Within PBEsol, the (10-10) surface of Zr3Rh2AuAl3 [P-62m] (12.5 Å film) is found to have a density of states within about 0.2 eV of the Fermi level of 0.647 states/eV per atom.

orthorhombic Zr7TaCo2Ni2 [Cmm2] was studied in r2SCAN, where its formation energy equals -0.2 eV/atom.

Within LDA, orthorhombic Ti4Cu3Ag3 [Amm2] (remark: not the ground state) is found to have a density of states within about 0.4 eV of the Fermi level of 1.056 states/eV per atom, a spin polarisation near the Fermi level of 0.89 % and a largest spin moment on one atom of 0.167 μB.

rhombohedral Au6CuAgSn6 [R3] was studied in PET-OMat-S (machine-learned potential), where its transverse speed of sound in a polycrystal equals 0.905 km/s and its elastic Debye temperature equals 106.6 K.